compound & symmetry & method & net magnetization [Bohr magnetons per atom] \\
\hline
Zn$_{32}$PoO$_{16}$S$_{15}$ & I$\bar{4}$, tetragonal & r2SCANh & 0.00 \\
AgGa & Pmmn, orthorhombic & r2SCAN+rVV10 & 0.00 \\
Mg$_2$HgS$_3$ & Fdd2, orthorhombic & HSE06 hybrid DFT & 0.00 \\
LaMgGa$_3$ & I$\bar{4}$m2, tetragonal & r2SCAN meta-GGA & 0.00 \\